DFT results

Q: What does GGA-PBEsol give for Pt2CuIn (No. 139)?
A: The elastic stiffness coefficient c13 is 172.3 GPa, the elastic stiffness coefficient c33 is 252.7 GPa, the elastic stiffness coefficient c44 is 74.73 GPa, the directionally averaged bare plasma frequency is 6.932 eV, the intraband plasma energy for polarisation parallel to the basal plane is 6.198 eV and the c-axis unscreened plasma energy is 8.207 eV.

Q: What does GGA-PBEsol give for BeCd2S2Se (No. 119)?
A: The elastic stiffness coefficient c13 is 58.17 GPa, the elastic stiffness coefficient c33 is 98.04 GPa, the elastic stiffness coefficient c44 is 26.13 GPa, the νH is 0.348, the longitudinal wave speed cL in a polycrystal is 4.497 km s⁻¹ and the transverse wave speed cT in a polycrystalline solid is 2.170 km s⁻¹.

Task: estimate the GGA-PBEsol result for W2RuNi (No. 123).
Answer: elastic stiffness coefficient c13 223.7 GPa, elastic stiffness coefficient c33 469.1 GPa, elastic stiffness coefficient c44 182.8 GPa and νH 0.307

Q: What does GGA-PBEsol give for LaBiO2Br2 (No. 99)?
A: The elastic stiffness coefficient c13 is 34.27 GPa, the elastic stiffness coefficient c33 is 32.48 GPa, the elastic stiffness coefficient c44 is 25.04 GPa, the νH is 0.257, the longitudinal wave speed cL in a polycrystal is 3.338 km s⁻¹ and the transverse wave speed cT in a polycrystalline solid is 1.909 km s⁻¹.